{"compound": "O on N's site with added H near the interface of Al2O3 on GaN(0001)", "system": "0.9 Å into the GaN from interface 1, the Ga face, (0001), of GaN against Al2O3", "method": "r²SCAN", "remark": "one site in one model; not checked against measurements", "energy gain on capture of a free H atom (positive if bound) without change of the charge state 0 [eV]": 2.41, "Eb vs. free H atom (EF = EV of GaN, positive when bound) [eV]": 3.35, "E_bind(H) (isolated-atom reference, exothermic positive, EF at midgap of GaN) [eV]": 2.17, "H removal energy referenced to the free atom at EF = Ev + Eg of GaN (positive if bound) [eV]": 1.70}
{"compound": "the reaction Si2H6* → 2 SiH3* on Ni-terminated δ-Ni2Si(100) (axes b < a < c) precovered with 13.4 Si per nm²", "system": "1.05 nm² cell", "method": "harmonic transition-state theory on RPBE//rev-vdW-DF2", "remark": "the surface itself rearranges", "300 °C reverse rate constant per site at unit coverages, log10(k/s⁻¹)": -10.7}